gaseous FeI2(CO)4⁻, doublet, anion of: tetracarbonyldiiodoiron; ωB97X-D3(BJ); shortest centre–ligand Fe–I bond distance: 2.935 Å; longest Fe–I distance from the central atom to a ligand: 3.105 Å; central atom–ligand distance d(Fe–C): 1.856 Å; smallest ∠(C–Fe–C): 90 degrees; θ_max(C–Fe–C): 179 degrees; smallest C–Fe–I bond angle: 89 degrees